DFT results

MgIr2Sn2 in P-3m1
functional: PET-OMat-S (machine-learned potential)
shear modulus (VRH average): 51.20 GPa
polycrystalline Young's modulus (Hill): 134.2 GPa
elastic stiffness c11: 171.3 GPa
elastic stiffness c12: 80.71 GPa
elastic stiffness c13: 81.66 GPa
elastic stiffness c33: 241.1 GPa

TaVCu6Zn4 in I4/mmm
functional: HISS
cell volume per atom: 13 Å^3/atom

orthorhombic Hf2TiZrO8 in #21, fixed ZrTiGe2O8 cell
functional: r2SCAN+D3(BJ)-ATM
theoretical bandgap energy: 3.9 eV

rhombohedral ScSbO3 in #160
functional: vdW-DF-C09
reciprocal of the direction-averaged inverse hole effective mass: 1.671 mₑ

Ba3In2Zn in P4/mmm
functional: HSE06 hybrid DFT
lowest zone-center optical phonon frequency (negative if imaginary): 45.79 cm-1

tetragonal Ni3WTi4 in #123
functional: HSE06 hybrid DFT
theoretical bandgap energy: 0.0 eV

rhombohedral AlIn4AsSb4 in #160
functional: rMS-RPBEl
density of electronic states g(E) within roughly 0.2 eV on either side of the Fermi level: 0.035 states/eV per atom

Sc3FeO in Pm-3m
functional: MACE-MPA-0 (machine-learned potential)
maximum zone-centre phonon frequency ω_max of the modelled cell: 340.8 cm-1

rhombohedral Mg2SeTe in #166
functional: r2SCAN meta-GGA
cell volume per atom: 23 Å^3/atom

rhombohedral Ga4PAs2Sb in #160
functional: DFT (PBEsol)
cell volume per atom: 23 Å^3/atom

monoclinic HfPbK2Te4 in #10
functional: SevenNet-0 (machine-learned potential)
remark: without LO-TO splitting
highest phonon wavenumber at q = 0 (without LO–TO splitting): 118 cm-1

tetragonal RuVHf2 in #123
functional: DFT-LDA
remark: not the ground state; doubtful
heat of formation: -0.3 eV atom⁻¹

Sc3AsS2Se4 in Cm
functional: BEEF-vdW
heat of formation: -1.4 eV atom⁻¹

cubic SrBaGe in #216, fixed BaSrSi cell
functional: DFT-LDA
lowest zone-center optical phonon frequency (negative if imaginary): 98.64 cm-1

tetragonal RhRu in #123
functional: PET-OMAD-S (machine-learned potential)
K0: 299 GPa

CdHfN2 in R-3m
functional: DFT (PBEsol)
heat of formation: -0.8 eV atom⁻¹